compound; system; method; remark; out-of-plane polar cation-anion offset in cation plane 1 [Å]; out-of-plane polar cation-anion offset in cation plane 2 [Å]; out-of-plane polar cation-anion offset in cation plane 3 [Å]; out-of-plane polar cation-anion offset in cation plane 4 [Å]; out-of-plane polar cation-anion offset in cation plane 5 [Å]; out-of-plane polar cation-anion offset in cation plane 6 [Å]
a shorted capacitor of wurtzite Al0.67Sc0.33N (0001) between N-ended NbN(111) electrodes; 8 cation planes thick, ordered alloy with zigzag chains of the rarer cation, rock-salt NbN strained to fit the film, abrupt single-domain model, planes counted from the interface that the polarization points away from; r²SCAN+rVV10; "not checked against measurements; the electrode is strained by up to 5.0%; an electrode reconstructed"; 0.44; 0.51; 0.51; 0.51; 0.51; 0.51